Simulation summary

With HSE06 on r2SCAN geometries, we obtain for a Zn atom (bonded to 4 O; 2.87 Å from the defect) at interstitial H (charge -1; as H on metal; nearest metals Ga at 1.5 Å, Zn at 2.1 Å, Ga at 2.7 Å, Zn at 2.9 Å and Ga at 3.1 Å) in amorphous Ga-Zn oxide (Ga:Zn = 1:1) (remark: such values missed their lab check; a learned potential made the glass; usually not the lowest form at this charge; includes a lasting rearrangement of the glass) a C_Q (e²qQ/h) of ⁶⁷Zn of 20.7 MHz.
With DFT (r2SCAN), we obtain for a Zn atom (bonded to 4 O; 3.94 Å from the defect) at an O vacancy (charge 0; the missing O was bonded to 1 Ga and 2 Zn; nearest metals Zn at 1.3 Å, Ga at 1.6 Å, Ga at 2.8 Å, Zn at 2.9 Å and Zn at 3.4 Å) in a-InGaZnO (In:Ga:Zn = 1:3:6) (remark: such values missed their lab check; a learned potential made the glass) a C_Q (e²qQ/h) of ⁶⁷Zn of -23.6 MHz and an EFG asymmetry parameter η of 0.88.
Calculations on a Zn atom (bonded to 4 O; 3.26 Å from the defect) at interstitial H (charge +1; as a hydroxyl; nearest metals Zn at 2.5 Å, Zn at 2.5 Å, Ga at 2.7 Å, Zn at 2.9 Å and Zn at 3.3 Å) in non-crystalline Ga-Zn oxide of metal composition Ga:Zn = 1:5 with LAK on r2SCAN geometries (remark: such values missed their lab check; a learned potential made the glass) yield a C_Q (e²qQ/h) of ⁶⁷Zn of 13.9 MHz.
With LAK on r2SCAN geometries, we obtain for a Zn atom (bonded to 4 O; 3.88 Å from the defect) at interstitial H (charge -1; as H on metal; nearest metals Ga at 1.6 Å, Zn at 2.9 Å, Zn at 3.1 Å, Ga at 3.2 Å and Zn at 3.4 Å) in amorphous Ga-Zn oxide (Ga:Zn = 1:2) (remark: such values missed their lab check; a learned potential made the glass; usually not the lowest form at this charge) a C_Q (e²qQ/h) of ⁶⁷Zn of 17.9 MHz.
Calculations on a Zn atom (bonded to 4 O; 3.85 Å from the defect) at interstitial H (charge -1; as a hydroxyl; nearest metals Zn at 2.5 Å, In at 2.6 Å, In at 2.9 Å, In at 2.9 Å and In at 3.0 Å) in non-crystalline In-Zn oxide of metal composition In:Zn = 5:1 with DFT (r2SCAN) (remark: such values missed their lab check; a learned potential made the glass; it may ionize in a larger cell; metals trap two of the electrons, and in HSE06 such forms are almost never as stable as charge +1; the sign means little, as η is near 1) yield a C_Q (e²qQ/h) of ⁶⁷Zn of -26.4 MHz and an EFG asymmetry parameter η of 0.90.
Calculations on a Zn atom (bonded to 4 O; 3.23 Å from the defect) at interstitial H (charge -1; as H on metal; nearest metals Zn at 1.6 Å, In at 2.0 Å, Zn at 2.4 Å, Zn at 2.6 Å and Zn at 3.2 Å) in a-InGaZnO (In:Ga:Zn = 5:1:6) with DFT (r2SCAN) (remark: such values missed their lab check; a learned potential made the glass; usually not the lowest form at this charge; includes a lasting rearrangement of the glass) yield a C_Q (e²qQ/h) of ⁶⁷Zn of 22.3 MHz and an EFG asymmetry parameter η of 0.59.
Calculations on a Zn atom (bonded to 4 O; to 5 O without the defect; 2.43 Å from the defect) at interstitial H (charge +1; as a hydroxyl; nearest metals Zn at 2.4 Å, Ga at 2.5 Å, Zn at 2.5 Å, In at 2.9 Å and In at 3.1 Å) in a-InGaZnO (In:Ga:Zn = 3:2:1) with LAK on r2SCAN geometries (remark: such values missed their lab check; a learned potential made the glass) yield a C_Q (e²qQ/h) of ⁶⁷Zn of 34.3 MHz.
Calculations on a Zn atom (bonded to 4 O; 3.70 Å from the defect) (the higher in coupling of 2 such) at an O vacancy with one H 2.3 Å away (charge -1; as H on metal; the missing O was bonded to 1 In and 4 Zn; the metals nearest to the vacant site are Zn at 1.5 Å, Zn at 1.7 Å, Zn at 2.0 Å, Zn at 2.4 Å and In at 2.4 Å) in non-crystalline In-Zn oxide of metal composition In:Zn = 1:5 with DFT (r2SCAN) (remark: such values missed their lab check; a learned potential made the glass; it may ionize in a larger cell; metals trap two of the electrons, and in HSE06 such forms are almost never as stable as charge +1) yield a C_Q (e²qQ/h) of ⁶⁷Zn of 23.1 MHz and an EFG asymmetry parameter η of 0.76.
Calculations on a Zn atom (bonded to 4 O at 1.97 to 2.12 Å) in non-crystalline In-Zn oxide of metal composition In:Zn = 2:1 (defect-free, melt-quenched sample 8) with DFT (r2SCAN) (remark: such values missed their lab check; a learned potential made the glass) yield a C_Q (e²qQ/h) of ⁶⁷Zn of 10.4 MHz and an EFG asymmetry parameter η of 0.39.
With HSE06 on r2SCAN geometries, we obtain for a Zn atom (bonded to 4 O; 2.90 Å from the defect) at interstitial H (charge -1; as a hydroxyl; nearest metals Zn at 2.2 Å, In at 2.5 Å, Zn at 2.5 Å, Zn at 2.6 Å and Zn at 2.7 Å) in non-crystalline In-Zn oxide of metal composition In:Zn = 1:2 (remark: such values missed their lab check; a learned potential made the glass; it may ionize in a larger cell; metals trap two of the electrons, and in HSE06 such forms are almost never as stable as charge +1; includes a lasting rearrangement of the glass) a C_Q (e²qQ/h) of ⁶⁷Zn of -14.0 MHz.
Calculations on a Zn atom (bonded to 4 O at 1.95 to 2.05 Å) in a-InGaZnO (In:Ga:Zn = 2:1:3) (defect-free, melt-quenched sample 3) with HSE06 on r2SCAN geometries (remark: such values missed their lab check; a learned potential made the glass) yield a C_Q (e²qQ/h) of ⁶⁷Zn of -18.2 MHz.
With DFT (r2SCAN), we obtain for a Zn atom (bonded to 5 O at 1.98 to 2.25 Å) in a-InGaZnO (In:Ga:Zn = 2:1:2) (defect-free, melt-quenched sample 6) (remark: such values missed their lab check; a learned potential made the glass) a C_Q (e²qQ/h) of ⁶⁷Zn of 14.9 MHz and an EFG asymmetry parameter η of 0.39.
Calculations on a Zn atom (bonded to 4 O; to 5 O without the defect; 2.66 Å from the defect) at interstitial H (charge +1; as a hydroxyl; nearest metals Zn at 2.4 Å, Zn at 2.5 Å, Zn at 2.7 Å, In at 2.8 Å and Zn at 3.0 Å) in non-crystalline In-Zn oxide of metal composition In:Zn = 1:3 with DFT (r2SCAN) (remark: such values missed their lab check; a learned potential made the glass) yield a C_Q (e²qQ/h) of ⁶⁷Zn of 29.8 MHz and an EFG asymmetry parameter η of 0.44.
With DFT (r2SCAN), we obtain for a Zn atom (bonded to 4 O; 3.53 Å from the defect) at an O vacancy holding two H (charge 0; as two H on metals; the missing O was bonded to 3 Ga; nearest metals Ga at 1.7 Å, Ga at 1.9 Å, Ga at 2.3 Å, Ga at 3.3 Å and Ga at 3.4 Å) in amorphous Ga-Zn oxide (Ga:Zn = 5:1) (remark: such values missed their lab check; a learned potential made the glass) a C_Q (e²qQ/h) of ⁶⁷Zn of 14.1 MHz and an EFG asymmetry parameter η of 0.66.
Calculations on a Zn atom (bonded to 4 O; 3.44 Å from the defect) at an O vacancy holding one H (charge -1; as H on metal; the missing O was bonded to 1 In, 1 Ga and 2 Zn; nearest metals In at 2.0 Å, Zn at 2.0 Å, Zn at 2.1 Å, Ga at 2.2 Å and Zn at 3.4 Å) in amorphous In-Ga-Zn oxide (In:Ga:Zn = 1:1:2) with DFT (r2SCAN) (remark: such values missed their lab check; a learned potential made the glass; metals trap two of the electrons, and in HSE06 such forms are almost never as stable as charge +1) yield a C_Q (e²qQ/h) of ⁶⁷Zn of -20.9 MHz and an EFG asymmetry parameter η of 0.34.
Calculations on a Zn atom (bonded to 4 O; to 3 O without the defect; 3.12 Å from the defect) at interstitial H (charge -1; as a hydroxyl; nearest metals Ga at 2.4 Å, Zn at 2.6 Å, Zn at 2.7 Å, Zn at 3.1 Å and Ga at 3.2 Å) in non-crystalline Ga-Zn oxide of metal composition Ga:Zn = 2:1 with DFT (r2SCAN) (remark: such values missed their lab check; a learned potential made the glass; metals trap two of the electrons; the sign means little, as η is near 1) yield a C_Q (e²qQ/h) of ⁶⁷Zn of 24.2 MHz and an EFG asymmetry parameter η of 0.90.